First-principles data

We ran GGA-PBEsol on the tungsten silicide WSi2 (Pnma) (+1.6% equibiaxial strain in (001), other strain components zero) and found that its calculated E_g is 0.00 eV. Experiment gives WSi2 (hexagonal, P6222) a band gap of 0.4 eV (film, resistivity vs temperature).

When the sodium indium bromide NaIn2Br3 (Immm) is calculated with HSE06, the heat of formation is -1.06 eV per atom.